{"formula": "Al8PAs5Sb2", "sg": "R3m", "case": "-0.5% (11-20) biaxial strain", "xc": "DFT-PBEsol", "E(ε) − E(0) [meV atom⁻¹]": 0.554, "average in-plane stress (tensile positive) [GPa]": -0.698}
{"formula": "CaLaIr4As4", "sg": "P4/mmm", "case": "+3% (001) biaxial strain", "xc": "PET-MAD-S 1.6 (machine-learned potential)", "E(ε) − E(0) [meV atom⁻¹]": 19.89, "average in-plane stress (tensile positive) [GPa]": 5.064}